Na₄ZnAs₂ in #166 by PET-MAD-S 1.6 (machine-learned potential) → min. optical phonon freq. at Γ (imag. as negative) 33.61 cm^-1, average κL at 300 K 1.703 W/(m K), lattice contribution to the thermal conductivity normal to the c axis at 300 K 1.847 W/(m K), c-axis phonon thermal conductivity κph at T = 300 K 1.415 W/(m K), mean κ_lat of the monoisotopic crystal at T = 300 K 1.707 W/(m K)
MgBe₂SeS₂ in #9, +2.4% strain applied along the [001] axis by CHGNet 0.3.0+D3(BJ) (machine-learned potential) → min. optical phonon freq. at Γ (imag. as negative) 74.91 cm^-1
K₂ZnSnBi₂ in #156 by PBEsol → min. optical phonon freq. at Γ (imag. as negative) 13.24 cm^-1
LaSc₂Ga₃ in #123, biaxially strained by +0.8% in the (001) plane by PET-OMAD-S (machine-learned potential) → min. optical phonon freq. at Γ (imag. as negative) 78.99 cm^-1
TiTaMnPt in #216 by MACE-MPA-0 (machine-learned potential) → min. optical phonon freq. at Γ (imag. as negative) 127.1 cm^-1
SrGe₂ (strontium digermanide) in #166 by PBEsol → min. optical phonon freq. at Γ (imag. as negative) 100.4 cm^-1
Sr₂CdAsSb in #36, biaxially strained by +0.5% in the (010) plane by HSE06 → min. optical phonon freq. at Γ (imag. as negative) 51.56 cm^-1
ZrTa2Nb3 in P4/mmm by PBEsol → min. optical phonon freq. at Γ (imag. as negative) 52.18 cm^-1, phonon-induced electrical resistivity parallel to the basal plane at 300 K 34.04 μΩ·cm, phonon-induced electrical resistivity in the c direction at 300 K 60.98 μΩ·cm, total EPC strength λ 1.582, average distance an electron travels between collisions at 300 K 1.552 nm
Sn2PtS4Se2 in C2/m, -0.5% biaxial strain in the (100) plane by r2SCAN+D3(BJ) → min. optical phonon freq. at Γ (imag. as negative) 56.93 cm^-1
MgGeO₃ (magnesium metagermanate) in #155 by LDA → min. optical phonon freq. at Γ (imag. as negative) 218.4 cm^-1
LiSbAs₂ in #122 by PBEsol → min. optical phonon freq. at Γ (imag. as negative) 20.91 cm^-1
BaAgGa₃ in #107, biaxially strained by +0.8% in the (001) plane by PBEsol → min. optical phonon freq. at Γ (imag. as negative) 64.48 cm^-1
ordered MgZn₀.₂₅Cd₀.₇₅In in #215 by r2SCAN → min. optical phonon freq. at Γ (imag. as negative) 59.94 cm^-1
NbAsS in #71, +3% strain applied along the [001] axis by PBEsol → min. optical phonon freq. at Γ (imag. as negative) 36.11 cm^-1
ordered Cd₀.₂₅Hg₀.₇₅Se₀.₅Te₀.₅ in #35 by Stillinger-Weber (force field) → min. optical phonon freq. at Γ (imag. as negative) 56.76 cm^-1
HfTa₃Rh₄ in #8 by PBEsol → min. optical phonon freq. at Γ (imag. as negative) 73.25 cm^-1
TiPt₂Se₄Te₂ in #164 by rVV10 → min. optical phonon freq. at Γ (imag. as negative) 25.61 cm^-1
PbGeP₂ in #122 by PET-OMAD-S (machine-learned potential) → min. optical phonon freq. at Γ (imag. as negative) 30.93 cm^-1
BaMg₂O₃ in #71, P = 8 GPa by PBEsol → min. optical phonon freq. at Γ (imag. as negative) 125.1 cm^-1, average electronic part of the relative permittivity 3.882, mean long-wavelength refractive index 1.970
Fe₅Ru in #12 by r2SCAN → min. optical phonon freq. at Γ (imag. as negative) 152.2 cm^-1
hexagonal FeGe in P6/mmm by PBEsol → min. optical phonon freq. at Γ (imag. as negative) 126.6 cm^-1
ordered In₀.₂₅Al₀.₇₅As₀.₅Sb₀.₅ in #160 by LDA → min. optical phonon freq. at Γ (imag. as negative) 40.36 cm^-1
Sc₂GeSe in #166, [0001], [11̄00] shear strain component = +1.12% by HSE06 → min. optical phonon freq. at Γ (imag. as negative) 140.1 cm^-1
La₅YAu₄Ag₂ in #107 by PBEsol → min. optical phonon freq. at Γ (imag. as negative) 12.35 cm^-1
BaGaAlTe₄ in #125 by PBEsol → min. optical phonon freq. at Γ (imag. as negative) 27.57 cm^-1
Zn₃Be₃Se₅Te in #156 by PBEsol → min. optical phonon freq. at Γ (imag. as negative) 37.02 cm^-1, average electronic part of the relative permittivity 6.955, mean long-wavelength refractive index 2.637
PdRuGe in P63/mmc by PBEsol → min. optical phonon freq. at Γ (imag. as negative) -42.24 cm^-1
Ba₂LaTaO₆ in #148, +2.4% strain applied along the [11̄00] axis by r2SCAN (remark: doubtful: the cells may differ in a second way, such as a distortion that only some of them made, so their differences needn't come from the stated change) → min. optical phonon freq. at Γ (imag. as negative) 70.29 cm^-1
InGaSbN in #129 by r2SCAN → min. optical phonon freq. at Γ (imag. as negative) -36.65 cm^-1
TiNiCuAl in #216, (001)-plane biaxial strain: +1%, cell clamped out of plane by r2SCAN → min. optical phonon freq. at Γ (imag. as negative) 125.2 cm^-1
BaPtAlSn₂ in #44 by MACE-MPA-0 (machine-learned potential) → min. optical phonon freq. at Γ (imag. as negative) 46.13 cm^-1
Ti5Pd in P4/mmm by PBEsol → min. optical phonon freq. at Γ (imag. as negative) 89.86 cm^-1